Simulation summary

[PET-OMat-S (machine-learned potential)] NbGeO4 [Cmmm]: mean atomic volume = 11.0 Å³/atom
[PBEsol] Li4RhAg3 [R-3m, No. 166]: mean atomic volume = 13.8 Å³/atom